DFT results

LDA predicts that Hf2NiGe2 (C2/m, #12) (remark: doubtful: it includes the strain energy of another functional's geometry) has an enthalpy of formation of -0.76 eV atom⁻¹. PBEsol gives Ti3W3Al2 (R32, #155) an enthalpy of formation of -0.16 eV atom⁻¹. MS-PBEl gives PtCu3Al4 (Im-3m, #229) (remark: doubtful: it includes the strain energy of another functional's geometry) an enthalpy of formation of -0.47 eV atom⁻¹. MS1 predicts that LiBaGaP2 (C2/m, #12) (remark: doubtful: it includes the strain energy of another functional's geometry) has an enthalpy of formation of -0.86 eV atom⁻¹. PET-OMat-S (machine-learned potential) gives TiAl12 (Im-3, #204) an enthalpy of formation of -0.09 eV atom⁻¹. HSE06 gives CrIr2 (Cmcm) (remark: doubtful: it includes the strain energy of another functional's geometry) an enthalpy of formation of 0.20 eV atom⁻¹. HSE06 predicts that SrAl4O7 (strontium dialuminate) (C2/c, #15) has an enthalpy of formation of -3.17 eV atom⁻¹. vdW-DF-cx predicts that Ni4Cu3Al7 (Amm2, #38) (remark: doubtful: it includes the strain energy of another functional's geometry) has an enthalpy of formation of -0.48 eV atom⁻¹. PBEsol gives K4ZnSb2 (R-3m) an enthalpy of formation of -0.40 eV atom⁻¹. HSE06 gives Ca2Pb4TeSe3S2 (Pmm2, #25) an enthalpy of formation of -1.07 eV atom⁻¹. rVV10 predicts that AsP3Te6 (Cm, #8) has an enthalpy of formation of 0.13 eV atom⁻¹. r2SCAN+SOC gives Ag2HgGeS2Se2 (Fmm2, #42) (remark: doubtful: it includes the strain energy of another functional's geometry) an enthalpy of formation of -0.28 eV atom⁻¹. PBEsol gives Mn2IrAl (F-43m) (remark: doubtful) an enthalpy of formation of -0.38 eV atom⁻¹. LDA gives In3NP2 (Imm2, #44) (remark: doubtful: it includes the strain energy of another functional's geometry) an enthalpy of formation of -0.13 eV atom⁻¹. BEEF-vdW predicts that Mg4Pt2PdAu (R-3m, #166) (remark: doubtful: it includes the strain energy of another functional's geometry) has an enthalpy of formation of -0.73 eV atom⁻¹. HSE06 predicts that Ti6Ni2N (C2/m) (remark: doubtful: it includes the strain energy of another functional's geometry) has an enthalpy of formation of -0.64 eV atom⁻¹.